According to BEEF-vdW, monoclinic NbScSr2O6 in #12 has an electron effective mass m* of 0.78 m0.

According to r²SCAN, MgAgAuGeS4 in I-4 has an electron effective mass m* of 0.19 m0.